Computed values

formula	symmetry	functional	average volume per atom [A^3/atom]
RbRhF₆	R3̄m, rhombohedral	DFT-r2SCAN	16.1